Within r²SCAN+rVV10, R-3m Sb(0001)/P21/c La2SiO5(100) is found to have a shortest distance across of 2.99 Å and an interface dipole of 0.723 eV. P4/mmm FeNi(001)/Pm-3m KTaO3(100) was studied in r²SCAN+rVV10, where its shortest distance across equals 1.96 Å and its interface dipole equals 2.38 eV. Within r²SCAN+rVV10, Pmmn Cu3Al(100)/F-43m AlSb(111)A, coincidence cell 2 is found to have a shortest distance across of 2.50 Å and an interface dipole of 1.07 eV. Within r²SCAN+rVV10, P21/c MoO2(010)/Fm-3m K2Te(111) is found to have a shortest distance across of 2.45 Å and an interface dipole of 3.00 eV. P6/mmm MgB2(0001) on Fm-3m SrO(100) was studied in r²SCAN+rVV10, where its shortest distance across equals 1.36 Å and its interface dipole equals 3.41 eV. Fm-3m Ac(100)/Fm-3m NaCl(100) was studied in r²SCAN+rVV10, where its shortest distance across equals 3.22 Å and its interface dipole equals 0.689 eV. Pnma GdAlO3(001)/R3c BiAlO3(11-20) was studied in r²SCAN+rVV10, where its shortest distance across equals 1.87 Å. Within r²SCAN+rVV10, 4H SiC(11-20) on Cmc21 Si2N2O(100), fit 2 is found to have a shortest distance across of 1.62 Å. Fm-3m Ar(111) on Pn-3m SiC2N4(111) was studied in r²SCAN+rVV10, where its shortest distance across equals 3.29 Å. Within r²SCAN+rVV10, Fd-3m C(110)/P21/c As2Se3(010), coincidence cell 2 is found to have a shortest distance across of 2.02 Å. Fm-3m Pd(110)/F-43m AlSb(110), coincidence cell 2 was studied in r²SCAN+rVV10, where its shortest distance across equals 2.35 Å and its interface dipole equals 0.358 eV. Within r²SCAN+rVV10, C2/m Pt3Si(110) on F-43m BeS(110) is found to have a shortest distance across of 2.32 Å and an interface dipole of 0.560 eV. Within r²SCAN+rVV10, P63/mmc Mg(0001)/Cmcm YGe3(010), coincidence cell 4 is found to have a shortest distance across of 2.71 Å. I4/mmm Gd2BiO2(001)/Fm-3m NaCl(100) was studied in r²SCAN+rVV10, where its shortest distance across equals 3.08 Å and its interface dipole equals 2.29 eV. I4/mmm ZrH2(112)/P63mc AlN(11-20) was studied in r²SCAN+rVV10, where its shortest distance across equals 1.81 Å and its interface dipole equals -0.320 eV. Within r²SCAN+rVV10, Im-3m Nb(110)/Fm-3m MgO(100), coincidence cell 2 is found to have a shortest distance across of 2.40 Å and an interface dipole of 2.46 eV. Fm-3m BaF2(111)/I-42d SiO2(110) was studied in r²SCAN+rVV10, where its shortest distance across equals 1.62 Å. P42/mnm IrO2(110) on Fm-3m NaBr(100) was studied in r²SCAN+rVV10, where its shortest distance across equals 2.28 Å and its interface dipole equals 1.64 eV. Fd-3m HfW2(100)/Fd-3m Si(100) was studied in r²SCAN+rVV10, where its shortest distance across equals 2.48 Å and its interface dipole equals -0.277 eV. Pnma NaMgF3(101)/Cmc21 SrBi2Ta2O9(100), coincidence cell 2 was studied in r²SCAN+rVV10, where its shortest distance across equals 2.00 Å. Cmcm CaTi2O4(001) on F-43m BP(100) was studied in r²SCAN+rVV10, where its shortest distance across equals 2.77 Å. I4/mcm Nb5Si3(100) on Fm-3m CaO(100) was studied in r²SCAN+rVV10, where its shortest distance across equals 2.00 Å and its interface dipole equals 2.92 eV. Within r²SCAN+rVV10, P63/mmc Zr(10-10)/Pmc21 AlGaN2(010) [wurtzite (10-10)] is found to have a shortest distance across of 2.04 Å and an interface dipole of -0.736 eV. I4/mmm In(001)/Fm-3m KBr(100) was studied in r²SCAN+rVV10, where its shortest distance across equals 4.07 Å and its interface dipole equals 0.550 eV.